Simulation summary

At the r2SCAN level, tetragonal B7NP6 [I-4m2] (under biaxial strain of +3% in the (001) plane, other dimensions fixed) shows a m_h* (harmonic average over directions) of 0.334 m_e, a strain energy of 25.98 meV/atom and an average in-plane stress (σ_xx + σ_yy)/2 (tensile > 0) of 12.34 GPa.